{"compound": "hexagonal Mn5Ge3(0001)/rhombohedral Bi2Se3(0001)", "method": "r2SCAN+rVV10", "shortest distance across the interface [Å]": 2.55, "interface dipole [eV]": -1.43}
{"compound": "film of trigonal Ti6O(0001) on cubic Li3Sb(111)", "method": "r2SCAN+rVV10 with HSE06 band edges", "remark": "this method failed a lab check: a barrier's change between two metals on one substrate", "n-SBH [eV]": 0.224, "p-SBH [eV]": 0.804}
{"compound": "Cu2Gd4O", "space_group": "I4/mmm, #139", "method": "r2SCAN", "E_form [eV per atom]": -0.91}
{"compound": "MnZnO2", "space_group": "Pna21, #33", "method": "r2SCAN", "highest magnetic moment on any atom [Bohr magnetons]": 3.93, "volume magnetization μ0M [T]": 0.00, "energy gain of the FM state over the most stable alternative spin configuration [meV per magnetic atom]": -121}
{"compound": "trigonal MgBr2(0001) grown on trigonal ZrSe2(0001)", "method": "r2SCAN+rVV10 with HSE06 band edges", "VBO (MgBr2 − ZrSe2) [eV]": -1.99, "CBO (MgBr2 − ZrSe2) [eV]": 2.62}
{"compound": "cubic GaAs(110)/1:2 ordered perovskite Ba3MgNb2O9(11-20)", "method": "r2SCAN+rVV10", "interface separation energy [J/m²]": 0.955, "shortest distance across the interface [Å]": 1.95, "interface dipole [eV]": 1.63}
{"compound": "cubic ZrC(100)/cubic BaSe(100)", "method": "r2SCAN+rVV10", "remark": "this method failed a lab check: work of separation", "interface separation energy [J/m²]": 0.658}
{"compound": "Fd-3m Si(111) on C2221 Y3TaO7(110)", "method": "r2SCAN+rVV10 with HSE06 band edges", "VBO (Si − Y3TaO7) [eV]": 3.38, "CBO (Si − Y3TaO7) [eV]": -0.572}
{"compound": "film of fcc Pt(100) on tetragonal Ba3In2O6(001)", "method": "r2SCAN+rVV10 with HSE06 band edges", "remark": "this method failed a lab check: a barrier's change between two metals on one substrate", "n-SBH [eV]": 0.130, "p-SBH [eV]": 1.99}
{"compound": "P42/mnm RuO2(100) on Fd-3m Bi2Sn2O7(110)", "method": "r2SCAN+rVV10", "shortest distance across the interface [Å]": 1.98, "interface dipole [eV]": 0.727}
{"compound": "Mo(110)/TaN-ended ε-TaN-type TaN(11−21)", "method": "r2SCAN+rVV10", "work of interfacial separation per unit area [J/m²]": 3.63, "adhesion work (no more than twice the surface energy of the metal) [J/m²]": 3.63, "contact angle (CA) [deg]": 85.6, "interfacial separation [Å]": 2.02}
{"compound": "In0.4375Ga0.5625As0.9375Sb0.0625/Al0.625Ga0.375As0.4375Sb0.5625 interface, (001) orientation, at the in-plane lattice constant of InP", "method": "HSE06 + spin-orbit coupling", "CBO (Al0.625Ga0.375As0.4375Sb0.5625 − In0.4375Ga0.5625As0.9375Sb0.0625) [eV]": 1.07, "VBO (In0.4375Ga0.5625As0.9375Sb0.0625 − Al0.625Ga0.375As0.4375Sb0.5625) [eV]": -0.119, "calculated bandgap of In0.4375Ga0.5625As0.9375Sb0.0625 [eV]": 0.539, "calculated bandgap of Al0.625Ga0.375As0.4375Sb0.5625 [eV]": 1.49}
{"compound": "Pnma SrRuO3(010) on Pnma SrZrO3(010)", "method": "r2SCAN+rVV10", "shortest distance across the interface [Å]": 1.94, "interface dipole [eV]": 2.59}
{"compound": "cubic NaCl(110) grown on orthorhombic LaGaO3(001), coincidence cell 2", "method": "r2SCAN+rVV10 with HSE06 band edges", "VBO (NaCl − LaGaO3) [eV]": -0.0852, "CBO (NaCl − LaGaO3) [eV]": 1.10}
{"compound": "a-Ti0.6P0.4O2.2/GaN heterojunction", "method": "r2SCAN with hybrid band edges", "remark": "a learned potential made the glass", "valence-band offset ΔEv (hole barrier) [eV]": 1.37}
{"compound": "Ta2N3F", "space_group": "P21, #4", "method": "r2SCAN", "atomic volume [A^3/atom]": 11.1}